Within HSE06 hybrid DFT, the hafnium molybdenum zirconium nitride HfMoZr4N6 (space group Pm) is found to have a formation energy of -1.6 eV/atom.

Within AM05, Pd3Au3Ag intermetallic (space group P63/m) (remark: doubtful: it includes the strain energy of another functional's geometry) is found to have a formation energy of 0.0 eV/atom.